First-principles data

Formula; Space group; Case; Functional; Remark; Formation enthalpy [eV]
CrPd14Ag; P4/mmm; neutral vacancy on the Pd sublattice (VPd) (site 4 of 5), 32-atom supercell, referenced to the pure elements; HSE06; doubtful: it includes the strain energy of another functional's geometry; 1.09